crystal & symmetry & case & functional & result \\
\hline
4H-carborundum & - & defect pair of a carbon interstitial and gallium at the silicon position & HSE & net magnetic moment of the defect with charge +1 0 Bohr magnetons; net magnetic moment of the defect with charge 0 1 Bohr magnetons; net magnetic moment of the defect with charge -1 0 Bohr magnetons \\
Sn₂Ni₂Sr(100) & P4/nmm, No. 129 & Sn2Ni2Sr termination above Sn2Ni2Sr & r²SCAN & mean in-plane tensile surface stress 1.5 N/m \\